HgGeSe in P3m1 by r2SCAN+rVV10 → m*_DOS (electrons) 0.69 m_e, effective density of states at the conduction band edge at 300 K 1.4e+19 per cm³, energy separation between the two lowest conduction bands 1.55 eV, hole effective mass 0.29 m_e, density of states effective mass of holes 1.3 m_e, valence-band effective DOS at 300 K 3.8e+19 per cm³
beta-silver bismuth selenide by DFT (r2SCAN) → m*_DOS (electrons) 0.22 m_e, effective density of states at the conduction band edge at 300 K 2.6e+18 per cm³, energy separation between the two lowest conduction bands 1.64 eV, hole effective mass 0.28 m_e, density of states effective mass of holes 1.5 m_e, valence-band effective DOS at 300 K 4.6e+19 per cm³
C18H20N8O2Pt in P-1 by r2SCAN+rVV10 → m*_DOS (electrons) 5.1 m_e, effective density of states at the conduction band edge at 300 K 2.9e+20 per cm³, energy separation between the two lowest conduction bands 1.18 eV, hole effective mass 4.7 m_e, density of states effective mass of holes 7.3 m_e, valence-band effective DOS at 300 K 4.9e+20 per cm³
monoclinic PSbSr3 in P21/c by r2SCAN+rVV10 → m*_DOS (electrons) 0.29 m_e, effective density of states at the conduction band edge at 300 K 4e+18 per cm³, energy separation between the two lowest conduction bands 0.28 eV, hole effective mass 1.8 m_e, density of states effective mass of holes 3.3 m_e, valence-band effective DOS at 300 K 1.5e+20 per cm³